{"compound": "Br6Ca2Mn", "system": "V_{Ca}^0 center in a sheet, vs. pure elements, 27 atoms/cell", "method": "DFT (LDA)", "remark": "doubtful: it includes the strain energy of another functional's geometry", "formation enthalpy [eV]": 6.6}
{"compound": "Al3Ba2", "space_group": "P-1", "system": "V_{Al}^0 center (site 1 of 2), supercell of 30 atoms, under barium-rich conditions", "method": "r2SCAN+SOC", "remark": "doubtful: it includes the strain energy of another functional's geometry", "formation enthalpy [eV]": 0.5}
{"compound": "Bi2Sb4Te9", "space_group": "P3m1", "system": "neutral Sb vacancy (site 4 of 4), 45-atom cell, from the pure elements", "method": "r2SCAN+D3(BJ)", "formation enthalpy [eV]": 1.8}
{"compound": "GaRu3Ti2", "space_group": "P4/mmm", "system": "V_{Ru}^0 center (next to 8 Ti), vs. pure elements, 24 atoms/cell", "method": "BEEF-vdW", "remark": "doubtful: it includes the strain energy of another functional's geometry", "formation enthalpy [eV]": 3.0}